Calculated properties

Calculations on zinc-blende CoO (F-43m) (element: Co) with r2SCAN+U yield a main component V$_{zz}$ of the cobalt EFG tensor of -0.28 10²¹ V/m², an asymmetry parameter of the electric field gradient at the cobalt site of 0.00, a C$_{Q}$(⁵⁹Co) of 2.88 MHz and a highest ⁵⁹Co NQR frequency of 0.62 MHz.